Computed values

formula & space group & system & method & remark & total magnetic moment per cell [μ_B] & largest local magnetic moment (spin contribution) [μ_B] \\
\hline
Al4PAs3 & Amm2 & neutral P interstitial, 64-atom cell & r2SCAN & - & 1 & 0.126 \\
LuYTa2O8 & C2 & nitrogen dopant on an oxygen site (N_O) (site 1 of 4), 6.25% N doping & r2SCAN & - & 1 & 0.583 \\
BiSbSeTe2 & - & Zn substituting for Sb in a sheet, 25% Zn & HSE06 & doubtful & 0.499 & 0.037 \\
calcite-type ZnCO3 & - & neutral zinc-site vacancy (V_Zn), 40 atoms per supercell & PBEsol & doubtful: the moment doesn't fit the electron count, so bands are partly filled on this k-mesh & 1.81 & 0.095 \\